Computed values

At the r2SCAN level, Fe4Mn8Y (No. 8) shows a magnetic moment of 0.11 Bohr magnetons per atom.

At the r2SCAN level, SrAu2Cd5 (Immm) shows a magnetic moment of 0.00 Bohr magnetons per atom.

According to r2SCAN, Ti4AlN3 (No. 194) has a magnetic moment of 0.00 Bohr magnetons per atom.

At the r2SCAN level, CoSc5 (No. 63) shows a magnetic moment of 0.35 Bohr magnetons per atom.

At the r2SCAN level, MoWV3 (No. 12) shows a magnetic moment of 0.00 Bohr magnetons per atom.

At the r2SCAN+U level, tetragonal VPbO3 shows a magnetic moment of 0.00 Bohr magnetons per atom.

According to r2SCAN, RbZnSn3 (Cmcm) has a magnetic moment of 0.00 Bohr magnetons per atom.

According to r2SCAN, La3GdO (Pm-3m) has a magnetic moment of 0.00 Bohr magnetons per atom.

At the r2SCAN level, La2GdO3 (Immm) shows a magnetic moment of 0.00 Bohr magnetons per atom.

According to r2SCAN, Mg7Ga (P-6m2) has a magnetic moment of 0.00 Bohr magnetons per atom.

At the r2SCAN+rVV10 level, Cs2Te2 (No. 55) shows a magnetic moment of 0.00 Bohr magnetons per atom.

According to r2SCAN, Sc2WC2 (C2/c) has a magnetic moment of 0.00 Bohr magnetons per atom.

At the r2SCAN level, CuNi9V2 (No. 123) shows a magnetic moment of 0.04 Bohr magnetons per atom.

According to r2SCAN, hexagonal perovskite Nb4Ba5O15 has a magnetic moment of 0.00 Bohr magnetons per atom.

At the r2SCAN level, triclinic neodymium orthoborate (remark: 4f moments left out) shows a magnetic moment of 0.00 Bohr magnetons per atom.

At the r2SCAN+rVV10 level, La3PN5 (No. 156) shows a magnetic moment of 0.00 Bohr magnetons per atom.

According to r2SCAN, GaNi3Sc3 (No. 63) has a magnetic moment of 0.00 Bohr magnetons per atom.

At the r2SCAN level, beta-AgVO3 (Cm) shows a magnetic moment of 0.00 Bohr magnetons per atom.

According to r2SCAN, trinickel silicide (Ni3Si) (No. 221) has a magnetic moment of 0.00 Bohr magnetons per atom.

According to r2SCAN, Sr-gehlenite (Al2Sr2SiO7) (No. 35) has a magnetic moment of 0.00 Bohr magnetons per atom.

According to r2SCAN, ordered Ta0.5Nb0.5Tc (No. 225) has a magnetic moment of 0.00 Bohr magnetons per atom.

At the r2SCAN level, Ag6SrGe2 (No. 123) shows a magnetic moment of 0.00 Bohr magnetons per atom.

At the r2SCAN+rVV10 level, ZnCuAgGeTe4 (No. 82) shows a magnetic moment of 0.00 Bohr magnetons per atom.

At the r2SCAN+rVV10 level, InMgCl3 (No. 194) shows a magnetic moment of 0.00 Bohr magnetons per atom.

At the r2SCAN level, Li8TiO6 (P63cm) shows a magnetic moment of 0.00 Bohr magnetons per atom.

At the r2SCAN level, Al2GaInO6 (No. 15) shows a magnetic moment of 0.00 Bohr magnetons per atom.

At the r2SCAN level, AlMn5 (No. 123) shows a magnetic moment of 0.00 Bohr magnetons per atom.

According to r2SCAN, SnHg2SiP4 (No. 82) has a magnetic moment of 0.00 Bohr magnetons per atom.

According to r2SCAN+U+rVV10, cuprous chromite (CuCrO2) (No. 194) has a magnetic moment of 0.00 Bohr magnetons per atom.

At the r2SCAN level, Ca5Si3 (I4/mcm) shows a magnetic moment of 0.00 Bohr magnetons per atom.

At the HSE06 level, NiVO4 (C2/m) shows a magnetic moment of 0.17 Bohr magnetons per atom.

According to optB86b-vdW, InGeSe (No. 166) has a magnetic moment of 0.00 Bohr magnetons per atom.